{"compound": "Hf0.5Zr0.5O2 in the orthorhombic Pbcn structure", "system": "in-plane lattice fixed to the polar phase's (001) plane at -3% biaxial strain, most stable orientation of this phase, one Hf16Zr16O64 special quasirandom structure", "method": "r2SCAN+rVV10", "effective coordination number of Hf": 5.8, "mean Hf bond length [Å]": 2.069, "effective coordination number of Zr": 5.7, "mean Zr bond length [Å]": 2.082, "effective coordination number of O": 2.9, "mean O bond length [Å]": 2.075}
{"compound": "HfO2 in space group Pca2₁ (No. 29)", "system": "coherent with the (111) plane of the polar phase at +3% biaxial strain, in its own most stable orientation", "method": "r2SCAN+rVV10", "effective coordination number of Hf": 6.6, "mean Hf bond length [Å]": 2.142, "effective coordination number of O": 3.3, "mean O bond length [Å]": 2.143}